Calculations on a random solid solution of Te₀.₀₇₄Zr₀.₉₂₆Se₂ (P3̄m1, no. 164) with r2SCAN+rVV10 yield a mean nearest-neighbour Zr–Se distance of 2.69 Å and a mean nearest-neighbour Te–Se distance of 2.76 Å. With r2SCAN meta-GGA, we obtain for a random solid solution of Mn₀.₅Fe₀.₅Al₆ (Cmcm, no. 63) a mean nearest-neighbour Fe–Al distance of 2.52 Å and a mean nearest-neighbour Mn–Al distance of 2.53 Å. Calculations on a random alloy of Bi1.5Au0.5Se3 (R-3m) with r2SCAN+rVV10 (remark: Its Au was calculated without spin, though such an ion may have a moment. In our three tests the state with spin was the lower, so these values may be a wrong state's) yield a mean nearest-neighbour Bi–Se distance of 2.99 Å and a mean nearest-neighbour Au–Se distance of 2.79 Å. Calculations on a random solid solution of SrHf₀.₂₅Zr₀.₇₅O₃ (Pnma, no. 62) with r2SCAN meta-GGA yield a mean nearest-neighbour Zr–O distance of 2.10 Å and a mean nearest-neighbour Hf–O distance of 2.09 Å. With r2SCAN+rVV10, we obtain for a random solid solution of Ga₀.₅₀₈In₀.₄₉₂P (F4̄3m, no. 216) a mean nearest-neighbour In–P distance of 2.53 Å and a mean nearest-neighbour Ga–P distance of 2.38 Å. With r2SCAN meta-GGA, we obtain for a random solid solution of Fe₃B₀.₇₅C₀.₂₅ (Pnma, no. 62) a mean nearest-neighbour Fe–B distance of 2.19 Å and a mean nearest-neighbour Fe–C distance of 2.17 Å. With r2SCAN meta-GGA, we obtain for a random solid solution of Gd₁.₂₅In₀.₇₅O₃ (Ia3̄, no. 206) a mean nearest-neighbour In–O distance of 2.23 Å and a mean nearest-neighbour Gd–O distance of 2.31 Å. With r2SCAN+rVV10, we obtain for a random solid solution of Zn₀.₈₈₆Hg₀.₁₁₄Se (F4̄3m, no. 216) a mean nearest-neighbour Hg–Se distance of 2.63 Å and a mean nearest-neighbour Zn–Se distance of 2.45 Å. With r2SCAN+U, we obtain for a random alloy of CaV0.75Mn0.25O3 (Pnma) a mean nearest-neighbour V–O distance of 1.92 Å and a mean nearest-neighbour Mn–O distance of 1.97 Å. Calculations on a random solid solution of Cu₂ZnSi₀.₈₇₅Sn₀.₁₂₅S₄ (Pmn2₁, no. 31) with r2SCAN meta-GGA yield a mean nearest-neighbour Si–S distance of 2.15 Å and a mean nearest-neighbour Sn–S distance of 2.40 Å. Calculations on a random alloy of LaTi0.875Sc0.125O3 (Pnma) with r2SCAN+U yield a mean nearest-neighbour Ti–O distance of 2.05 Å and a mean nearest-neighbour Sc–O distance of 2.09 Å. With r2SCAN+rVV10, we obtain for a random solid solution of V₀.₀₆₇Al₀.₉₃₃Sb (F4̄3m, no. 216) a mean nearest-neighbour Al–Sb distance of 2.67 Å and a mean nearest-neighbour V–Sb distance of 2.68 Å. With r2SCAN+U, we obtain for a random solid solution of LuRh₀.₂₅Ni₀.₇₅O₃ (Pnma, no. 62) a mean nearest-neighbour Ni–O distance of 1.99 Å and a mean nearest-neighbour Rh–O distance of 1.99 Å. Calculations on a random solid solution of Zr₀.₀₇₁Sn₀.₉₂₉O₂ (P4₂/mnm, no. 136) with r2SCAN meta-GGA yield a mean nearest-neighbour Sn–O distance of 2.07 Å and a mean nearest-neighbour Zr–O distance of 2.10 Å. Calculations on a random alloy of ScAg2Au2 (I4/m) with r2SCAN meta-GGA yield a mean nearest-neighbour Sc–Ag distance of 2.96 Å, a mean nearest-neighbour Sc–Au distance of 2.89 Å, a mean nearest-neighbour Ag–Ag distance of 2.91 Å, a mean nearest-neighbour Ag–Au distance of 2.92 Å and a mean nearest-neighbour Au–Au distance of 2.96 Å. Calculations on a random solid solution of Zn₀.₆₂₉Cd₀.₃₇₁Te (F4̄3m, no. 216) with r2SCAN+rVV10 yield a mean nearest-neighbour Cd–Te distance of 2.80 Å and a mean nearest-neighbour Zn–Te distance of 2.65 Å. Calculations on a random alloy of Y0.5Zr0.5B2 (P6/mmm) with r2SCAN meta-GGA yield a mean nearest-neighbour Y–B distance of 2.65 Å and a mean nearest-neighbour Zr–B distance of 2.61 Å. Calculations on a random solid solution of Ti₀.₅Ta₀.₅B₂ (P6/mmm, no. 191) with r2SCAN meta-GGA yield a mean nearest-neighbour Ta–B distance of 2.41 Å and a mean nearest-neighbour Ti–B distance of 2.39 Å. Calculations on a random alloy of LuNb0.9Ta0.1O4 (C2/c) with r2SCAN meta-GGA yield a mean nearest-neighbour Nb–O distance of 1.89 Å and a mean nearest-neighbour Ta–O distance of 1.89 Å. Calculations on a random solid solution of LaY₀.₂₅V₀.₇₅O₃ (Pnma, no. 62) with r2SCAN+U yield a mean nearest-neighbour V–O distance of 2.04 Å and a mean nearest-neighbour Y–O distance of 2.20 Å. Calculations on a random solid solution of GdGa₀.₆₂₅V₀.₃₇₅O₃ (Pnma, no. 62) with r2SCAN+U yield a mean nearest-neighbour V–O distance of 2.01 Å and a mean nearest-neighbour Ga–O distance of 1.99 Å. With r2SCAN meta-GGA, we obtain for a random solid solution of Sr₃V₁.₅P₀.₅O₈ (R3̄m, no. 166) a mean nearest-neighbour V–O distance of 1.71 Å and a mean nearest-neighbour P–O distance of 1.55 Å. With r2SCAN meta-GGA, we obtain for a random solid solution of Gd₀.₇₅La₁.₂₅O₃ (Ia3̄, no. 206) a mean nearest-neighbour La–O distance of 2.43 Å and a mean nearest-neighbour Gd–O distance of 2.35 Å. Calculations on a random solid solution of SrGe₀.₆₂₅Si₀.₃₇₅O₃ (C2/c, no. 15) with r2SCAN meta-GGA yield a mean nearest-neighbour Si–O distance of 1.64 Å and a mean nearest-neighbour Ge–O distance of 1.75 Å. With r2SCAN meta-GGA, we obtain for a random solid solution of BaSn₀.₆₁₉Zr₀.₃₈₁O₃ (Pm3̄m, no. 221) a mean nearest-neighbour Zr–O distance of 2.09 Å and a mean nearest-neighbour Sn–O distance of 2.07 Å. With r2SCAN+U, we obtain for a random solid solution of CaTi₀.₇₅V₀.₂₅O₃ (Pnma, no. 62) a mean nearest-neighbour V–O distance of 1.94 Å and a mean nearest-neighbour Ti–O distance of 1.96 Å. Calculations on a random alloy of Y2Mo1.75Ti0.25O7 (I41/a) with r2SCAN+U yield a mean nearest-neighbour Mo–O distance of 2.03 Å and a mean nearest-neighbour Ti–O distance of 1.97 Å. With r2SCAN meta-GGA, we obtain for a random solid solution of TaTiGaC (P6₃/mmc, no. 194) a mean nearest-neighbour Ta–C distance of 2.16 Å and a mean nearest-neighbour Ti–C distance of 2.13 Å. Calculations on a random solid solution of AlAs₀.₅₀₉Sb₀.₄₉₁ (F4̄3m, no. 216) with r2SCAN+rVV10 yield a mean nearest-neighbour Al–Sb distance of 2.64 Å and a mean nearest-neighbour Al–As distance of 2.48 Å. Calculations on a random solid solution of FeSi₀.₇₆₇Al₀.₂₃₃ (Pm3̄m, no. 221) with r2SCAN meta-GGA yield a mean nearest-neighbour Fe–Al distance of 2.42 Å and a mean nearest-neighbour Fe–Si distance of 2.37 Å. With r2SCAN meta-GGA, we obtain for a random solid solution of AgAl₀.₂₆₇Ga₀.₇₃₃O₂ (R3̄m, no. 166) a mean nearest-neighbour Ga–O distance of 1.99 Å and a mean nearest-neighbour Al–O distance of 1.93 Å. Calculations on a random solid solution of Zr₀.₁₁₄Hf₀.₈₈₆S₂ (P3̄m1, no. 164) with r2SCAN+rVV10 yield a mean nearest-neighbour Hf–S distance of 2.54 Å and a mean nearest-neighbour Zr–S distance of 2.56 Å.